Computed values

FeIrAs4 (P2/m); r2SCAN meta-GGA; Fe 3d PDOS at E_F (states/eV/Fe atom) 0.22; Ir 5d PDOS at E_F (states/eV/Ir atom) 0.20; As 4s PDOS at E_F (states/eV/As atom) 0.009; As 4p PDOS at E_F (states/eV/As atom) 0.10
CaPt2SnSb (P21/m); r2SCAN meta-GGA; Ca 3d PDOS at E_F (states/eV/Ca atom) 0.29; Pt 5d PDOS at E_F (states/eV/Pt atom) 0.27; Sn 5s PDOS at E_F (states/eV/Sn atom) 0.051; Sn 5p PDOS at E_F (states/eV/Sn atom) 0.31; Sb 5s PDOS at E_F (states/eV/Sb atom) 0.045; Sb 5p PDOS at E_F (states/eV/Sb atom) 0.46
RuPd2Pt (P4mm); r2SCAN meta-GGA; Ru 4d PDOS at E_F (states/eV/Ru atom) 1.89; Pd 4d PDOS at E_F (states/eV/Pd atom) 0.80; Pt 5d PDOS at E_F (states/eV/Pt atom) 0.80
Sc2MnB6 (Pbam); r2SCAN meta-GGA; Sc 3d PDOS at E_F (states/eV/Sc atom) 0.21; Mn 3d PDOS at E_F (states/eV/Mn atom) 0.46; B 2p PDOS at E_F (states/eV/B atom) 0.051
Cu2IrGa (P4/mmm); r2SCAN meta-GGA; Cu 3d PDOS at E_F (states/eV/Cu atom) 0.068; Ir 5d PDOS at E_F (states/eV/Ir atom) 0.43; Ga 4s PDOS at E_F (states/eV/Ga atom) 0.070; Ga 4p PDOS at E_F (states/eV/Ga atom) 0.18
Ni3Ge (P63/mmc); r2SCAN meta-GGA; Ni 3d PDOS at E_F (states/eV/Ni atom) 0.57; Ge 4s PDOS at E_F (states/eV/Ge atom) 0.043; Ge 4p PDOS at E_F (states/eV/Ge atom) 0.21
RhNbP (Pnma, No. 62); r2SCAN meta-GGA; Nb 4d PDOS at E_F (states/eV/Nb atom) 0.98; Rh 4d PDOS at E_F (states/eV/Rh atom) 0.54; P 3p PDOS at E_F (states/eV/P atom) 0.16
Zr3Co8Al (P3m1); r2SCAN meta-GGA; Zr 4d PDOS at E_F (states/eV/Zr atom) 0.44; Co 3d PDOS at E_F (states/eV/Co atom) 0.87; Al 3p PDOS at E_F (states/eV/Al atom) 0.32
Yb2Na4GeP4 (Cc, No. 9); r2SCAN meta-GGA; Yb 5d PDOS at E_F (states/eV/Yb atom) 0.019; Yb 4f PDOS at E_F (states/eV/Yb atom) 2.07; Ge 4s PDOS at E_F (states/eV/Ge atom) 0.015; Ge 4p PDOS at E_F (states/eV/Ge atom) 0.008; P 3p PDOS at E_F (states/eV/P atom) 0.024
MgHfCu2 (P4/mmm); r2SCAN meta-GGA; Hf 5d PDOS at E_F (states/eV/Hf atom) 0.96; Cu 3d PDOS at E_F (states/eV/Cu atom) 0.10
SnHf2P (R3m, No. 160); r2SCAN meta-GGA; Hf 5d PDOS at E_F (states/eV/Hf atom) 0.51; Sn 5s PDOS at E_F (states/eV/Sn atom) 0.012; Sn 5p PDOS at E_F (states/eV/Sn atom) 0.28; P 3p PDOS at E_F (states/eV/P atom) 0.043
Ir4Fe3W2 (C2/m, No. 12); r2SCAN meta-GGA; W 5d PDOS at E_F (states/eV/W atom) 0.58; Fe 3d PDOS at E_F (states/eV/Fe atom) 0.72; Ir 5d PDOS at E_F (states/eV/Ir atom) 0.46
V5P6O22 (P21/c, No. 14); r2SCAN+U; V 3d PDOS at E_F (states/eV/V atom) 1.47; P 3p PDOS at E_F (states/eV/P atom) 0.013; O 2p PDOS at E_F (states/eV/O atom) 0.040
MnNi2Ge (P4/mmm, No. 123); r2SCAN meta-GGA; Ni 3d PDOS at E_F (states/eV/Ni atom) 0.43; Mn 3d PDOS at E_F (states/eV/Mn atom) 0.35; Ge 4s PDOS at E_F (states/eV/Ge atom) 0.052; Ge 4p PDOS at E_F (states/eV/Ge atom) 0.32
Y2MgIr3Si4 (P-4m2); r2SCAN meta-GGA; Y 4d PDOS at E_F (states/eV/Y atom) 0.54; Ir 5d PDOS at E_F (states/eV/Ir atom) 0.45; Si 3p PDOS at E_F (states/eV/Si atom) 0.30
Cr3NaRb4Br12 (Im-3m, No. 229); r2SCAN+U+rVV10; Cr 3d PDOS at E_F (states/eV/Cr atom) 0.32; Br 4p PDOS at E_F (states/eV/Br atom) 0.037